First-principles data

compound & space group & method & static relative permittivity \\
\hline
Nb2P4O15 & P21 & r²SCAN & 7.2 \\